formula & system & method & remark & result \\
\hline
CH$_{2}$CHCCH* → CH$_{2}$CHCC* + H* on Mo(111) & - & harmonic transition-state theory on RPBE//rev-vdW-DF2 & - & log10 of the forward rate constant in s⁻¹ (200 °C) 10.3; log10 of the forward rate constant in s⁻¹ (300 °C) 10.8; log10 of the forward rate constant in s⁻¹ (400 °C) 11.2; log10 of the backward rate constant in s⁻¹ (300 °C, per site at unit coverages) 5.1; log10 of the reaction probability per collision from the gas (300 °C) 0.0 \\
the reaction CH3CHCH* → CH3CCH* + H* on Co(0001) & - & harmonic transition-state theory on r2SCAN+rVV10//rev-vdW-DF2 & the same calculation in rev-vdW-DF2 missed its lab check on barriers & log10 of the forward rate constant in s⁻¹ (200 °C) 12.2; log10 of the forward rate constant in s⁻¹ (300 °C) 12.2; log10 of the forward rate constant in s⁻¹ (400 °C) 12.3; log10 of the backward rate constant in s⁻¹ (300 °C, per site at unit coverages) 3.7 \\
the reaction Al(CH3)3* → Al(CH3)2* + CH3* on Cu(111) & - & harmonic transition-state theory on rev-vdW-DF2 & this method missed its lab check on barriers; only an estimate, as no saddle converged & log10 of the forward rate constant in s⁻¹ (200 °C) 10.6; log10 of the forward rate constant in s⁻¹ (300 °C) 11.0; log10 of the forward rate constant in s⁻¹ (400 °C) 11.3; log10 of the backward rate constant in s⁻¹ (300 °C, per site at unit coverages) 11.2; log10 of the reaction probability per collision from the gas (300 °C) 0.0 \\
the reaction MoCl* + H* → Mo* + HCl* on Si-terminated Mo5Si3(110) & - & harmonic transition-state theory on optB88-vdW//rev-vdW-DF2 & the same calculation in rev-vdW-DF2 missed its lab check on barriers; the saddle is mainly another motion than the bond's breaking & log10 of the forward rate constant in s⁻¹ (200 °C, per site at unit coverages) -12.8; log10 of the forward rate constant in s⁻¹ (300 °C, per site at unit coverages) -8.1; log10 of the forward rate constant in s⁻¹ (400 °C, per site at unit coverages) -4.7; log10 of the backward rate constant in s⁻¹ (300 °C, per site at unit coverages) 12.8 \\
the reaction Al(CH3)I* → AlI* + CH3* on Al/Sc-terminated Al3Sc(111) & - & harmonic transition-state theory on optB88-vdW//rev-vdW-DF2 & the same calculation in rev-vdW-DF2 missed its lab check on barriers & log10 of the forward rate constant in s⁻¹ (200 °C) -0.6; log10 of the forward rate constant in s⁻¹ (300 °C) 1.6; log10 of the forward rate constant in s⁻¹ (400 °C) 3.1; log10 of the backward rate constant in s⁻¹ (300 °C, per site at unit coverages) 6.0 \\
SiH$_{3}$Cl(a) → SiH$_{2}$Cl(a) + H(a) on Si-terminated t-MoSi$_{2}$(112) predosed to a coverage of 12.1 O atoms/nm² & surface cell area 1.24 nm² & harmonic transition-state theory on r2SCAN+rVV10//rev-vdW-DF2 & the same calculation in rev-vdW-DF2 missed its lab check on clean surfaces' barriers; the surface itself rearranges; the layer has a lower arrangement that the search missed; may include a further rebuilding of the surface & log10 of the forward rate constant in s⁻¹ (200 °C) -3.1; log10 of the forward rate constant in s⁻¹ (300 °C) -0.4; log10 of the forward rate constant in s⁻¹ (400 °C) 1.6; log10 of the backward rate constant in s⁻¹ (300 °C, per site at unit coverages) -2.7 \\
splitting of Ti(NH$_{2}$)(HI)I* into Ti(NH$_{2}$)I* + HI* on the mixed nitrogen/titanium-terminated TiN(100) surface & - & harmonic transition-state theory on r2SCAN+rVV10//rev-vdW-DF2 & the same calculation in rev-vdW-DF2 missed its lab check on barriers & log10 of the forward rate constant in s⁻¹ (200 °C) 11.2; log10 of the forward rate constant in s⁻¹ (300 °C) 11.6; log10 of the forward rate constant in s⁻¹ (400 °C) 11.8; log10 of the backward rate constant in s⁻¹ (300 °C, per site at unit coverages) 13.0 \\
CH$_{3}$CHC(C)O* → CH$_{2}$CHC(C)O* + H* on Ru(10$\bar{1}$5) & - & harmonic transition-state theory on optB88-vdW//rev-vdW-DF2 & the same calculation in rev-vdW-DF2 missed its lab check on barriers & log10 of the forward rate constant in s⁻¹ (200 °C) 8.3; log10 of the forward rate constant in s⁻¹ (300 °C) 9.1; log10 of the forward rate constant in s⁻¹ (400 °C) 9.6; log10 of the backward rate constant in s⁻¹ (300 °C, per site at unit coverages) 6.5 \\
CH$_{2}$CH* → C$_{2}$H$_{2}$* + H* on W(110) & - & harmonic transition-state theory on r2SCAN+rVV10//rev-vdW-DF2 & the same calculation in rev-vdW-DF2 missed its lab check on barriers & log10 of the forward rate constant in s⁻¹ (200 °C) 12.6; log10 of the forward rate constant in s⁻¹ (300 °C) 12.7; log10 of the forward rate constant in s⁻¹ (400 °C) 12.7; log10 of the backward rate constant in s⁻¹ (300 °C, per site at unit coverages) -1.1 \\
reaction TiF4* + SiCl3* → TiF3* + SiCl3F* on Si-terminated C49-TiSi2(021) (axes a < c < b) & - & harmonic transition-state theory on RPBE//rev-vdW-DF2 & the saddle is only one stage's, and another may be higher; DFT didn't follow the whole path & log10 of the forward rate constant in s⁻¹ (200 °C, per site at unit coverages) -0.8; log10 of the forward rate constant in s⁻¹ (300 °C, per site at unit coverages) 1.3; log10 of the forward rate constant in s⁻¹ (400 °C, per site at unit coverages) 2.8 \\
dissociation of adsorbed CH$_{3}$O into adsorbed CH$_{3}$ and an adsorbed O atom on Al-terminated γ-TiAl(110) & - & harmonic transition-state theory on optB88-vdW//rev-vdW-DF2 & the same calculation in rev-vdW-DF2 missed its lab check on barriers; the program warned about an electronic state & log10 of the forward rate constant in s⁻¹ (200 °C) 3.7; log10 of the forward rate constant in s⁻¹ (300 °C) 5.5; log10 of the forward rate constant in s⁻¹ (400 °C) 6.8 \\
dissociation of adsorbed SiCl$_{3}$N(C(CH$_{3}$)(NCH(CH$_{3}$)$_{2}$))(CH(CH$_{3}$)$_{2}$) into adsorbed iPr-amd and adsorbed SiCl$_{3}$ on Co/Si-terminated CoSi(100) & iPr-amd: N,N'-diisopropylacetamidinate & harmonic transition-state theory on r2SCAN+rVV10//rev-vdW-DF2 & the same calculation in rev-vdW-DF2 missed its lab check on barriers; a lower, chelated state may have been missed; only an estimate, as no saddle converged; the slab's lower magnetic state isn't used; further bonds break past the saddle & log10 of the forward rate constant in s⁻¹ (200 °C) 3.2; log10 of the forward rate constant in s⁻¹ (300 °C) 4.5; log10 of the forward rate constant in s⁻¹ (400 °C) 5.5 \\